Calculated properties

The (100) surface of SrIrNiSb2 (P4/nmm) (9.1 Å film) was studied in DFT-HSE06, where its calculated bandgap equals 0.0 eV.
The (110) surface of TaRuFeAl (F-43m) (8.5 Å film) was studied in r2SCAN+rVV10, where its calculated bandgap equals 0.0 eV.
Ba2CaUO6 (P21/c) was studied in DFT-HSE06, where its calculated bandgap equals 4.2 eV.
Pt2Ag3 (P42/m) was studied in DFT-PBEsol, where its calculated bandgap equals 0.0 eV.
Sr4ZnIn (P4/mmm) was studied in DFT-PBEsol, where its calculated bandgap equals 0.0 eV.
Within DFT-HSE06, Pd5Te(010) surface (C2/m) (7.9 Å film) is found to have a calculated bandgap of 0.0 eV. Measurements on bulk Pd5Te (phase not stated) find a band gap of 0 eV (a metal, no gap).
The (110) surface of Zr3ZnO (Cmcm) (6.5 Å film) was studied in DFT-HSE06, where its calculated bandgap equals 0.0 eV.
Within HSE06@PBE, hexagonal La2O2S(11-20) surface (6.0 Å film) is found to have a calculated bandgap of 3.4 eV.
Within DFT-r2SCAN, ordered Ag2Al0.5Ga0.5 (P321) is found to have a calculated bandgap of 0.0 eV.
AgTeSe4(110) surface (P2/c) (11.9 Å film) was studied in DFT-HSE06, where its calculated bandgap equals 0.0 eV.
MgAgCl3(11-20) surface (R-3) (13.0 Å film) was studied in HSEsol, where its calculated bandgap equals 4.2 eV.
ordered Ba0.5Sr0.375Ca0.125Te (R-3m) was studied in DFT-r2SCAN, where its calculated bandgap equals 2.0 eV.
Sc5Au4In(110) surface (P4/mmm) (9.5 Å film) was studied in HISS, where its calculated bandgap equals 0.0 eV.
Within DFT-HSE06, a slab cut parallel to the (100) plane of HfZrMo (about 8 Å thick, with Nb for the outermost Zr) is found to have a calculated bandgap of 0.0 eV.
LuInO3(001) surface (Pnma) (10.8 Å film) was studied in r2SCAN+D4, where its calculated bandgap equals 2.2 eV.
ordered Nb3Mo0.5W0.5 (Cmmm) was studied in DFT-PBEsol, where its calculated bandgap equals 0.0 eV.
VTi3C3N(11-20) surface (R3m) (4.5 Å film) was studied in MS-B86bl, where its calculated bandgap equals 0.0 eV.
Within PBEsol+DMFT, Rh2CoSe6(100) surface (C2/m) (9.1 Å film) is found to have a calculated bandgap of 0.0 eV.
The (11-20) surface of Rh3Sn4 (R-3m) (10.2 Å film) was studied in r2SCAN+rVV10, where its calculated bandgap equals 0.0 eV.
Within HSE12s, AgTaN2 (I-42d) is found to have a calculated bandgap of 2.4 eV.
AlB2-type YB2(10-11) surface (6.8 Å film) was studied in DFT-HSE06, where its calculated bandgap equals 0.0 eV. Measurements on bulk YB2 (P6/mmm) find a band gap of 0 eV (metallic, no gap).
A slab cut parallel to the (10-10) plane of CoPt (about 9 Å thick, with Ni for the outermost Pt) was studied in HSE03, where its calculated bandgap equals 0.0 eV.
LaRhPdSi2(100) surface (I-4m2) (6.2 Å film) was studied in DFT-HSE06, where its calculated bandgap equals 0.0 eV.
Within DFT-HSE06, HgBi2(10-10) surface (P-3m1) (7.8 Å film) is found to have a calculated bandgap of 0.0 eV.